| crystal | symmetry | functional | result |
|---|---|---|---|
| BaPtAs2O8 | P-3 | r2SCAN | E_f -1.57 eV per atom |
| Ta2ScC2 | C2/c | r2SCAN | avg. Bader vol. (Sc) 10.0 Å3; avg. Bader vol. (Ta) 16.0 Å3; avg. Bader vol. (C) 12.9 Å3 |